We ran DFT-r2SCAN on one additional O atom incorporated in an amorphous Ti35Si22N43 matrix (mean over cells, at the most stable site) (remark: a most stable site has a host atom moved to another place, and a lower one may have been missed; a learned potential made the glass) and found that its number of nearest neighbors of O is 3.3.